Ca3Mg2Sn4 [C2/m] | DFT (r2SCAN) | states at the Fermi level: 0.21 per eV per atom
CaAl₂Si₂ [P3̄m1] | DFT (r2SCAN) | states at the Fermi level: 0.091 per eV per atom
Mg₈IrGa₂ [C2/m] | DFT (r2SCAN) | states at the Fermi level: 0.30 per eV per atom
Nb₄Re [R3̄m] | DFT (r2SCAN) | states at the Fermi level: 0.75 per eV per atom
In2Ga2Sn [P4/mbm] | DFT (r2SCAN) | states at the Fermi level: 0.40 per eV per atom
RuPd₃Pt₁₂ [P4/mmm] | DFT (r2SCAN) | states at the Fermi level: 1.47 per eV per atom
Ba₆Sb₂AsTe [P2₁/c] | r2SCAN+rVV10 | states at the Fermi level: 0.27 per eV per atom
Ti₉ZnBi₂ [P4/mmm] | DFT (r2SCAN) | states at the Fermi level: 0.83 per eV per atom
Hf₂VSi₂ [P4/mbm] | DFT (r2SCAN) | states at the Fermi level: 0.44 per eV per atom
ScTaRuIr [F4̄3m] | DFT (r2SCAN) | states at the Fermi level: 0.64 per eV per atom
Cr₆RuIr₅ [Immm] | DFT (r2SCAN) | states at the Fermi level: 1.29 per eV per atom
La₂Pt₃AlSi₄ [P4̄m2] | DFT (r2SCAN) | states at the Fermi level: 0.34 per eV per atom
Sc₅As₄P [I4/m] | DFT (r2SCAN) | states at the Fermi level: 0.11 per eV per atom
Y₄Zr₂In₃N₃ [C2/c] | DFT (r2SCAN) | states at the Fermi level: 0.45 per eV per atom
HfZr₂Ru₅Si₂ [P4/mbm] | DFT (r2SCAN) | states at the Fermi level: 0.19 per eV per atom
Pd₂CuGa₈ [C2/m] | DFT (r2SCAN) | states at the Fermi level: 0.23 per eV per atom
CaYMg₁₄ [P4/mmm] | DFT (r2SCAN) | states at the Fermi level: 0.37 per eV per atom
Ta₂Fe₃Rh [P6₃/mmc] | DFT (r2SCAN) | states at the Fermi level: 0.89 per eV per atom
Mg₁₁Ni₄In₉ [Cmmm] | DFT (r2SCAN) | states at the Fermi level: 0.39 per eV per atom
Ca₂SbSe [C2/m] | r2SCAN+rVV10 | states at the Fermi level: 0.29 per eV per atom
Fe₉Ge [C2/m] | DFT (r2SCAN) | states at the Fermi level: 0.42 per eV per atom
NiRhPtSn [F4̄3m] | DFT (r2SCAN) | states at the Fermi level: 0.80 per eV per atom
LaMgCdGe₂ [I4̄m2] | DFT (r2SCAN) | states at the Fermi level: 0.43 per eV per atom
WMo [Cmmm] | DFT (r2SCAN) | states at the Fermi level: 0.46 per eV per atom